Calculated properties

Ti(CH3)Cp2 adsorbed on Si-terminated TiSi(210) (axes b < c < a)
functional: rev-vdW-DF2
minimum adsorbate–surface Ti–Si distance: 2.68 Å
minimum adsorbate–surface C–Ti distance: 2.40 Å
minimum adsorbate–surface H–Ti distance: 2.07 Å
longest Ti-C bond length in the adsorbate: 2.42 Å
d_max(C-C) within the adsorbate: 1.43 Å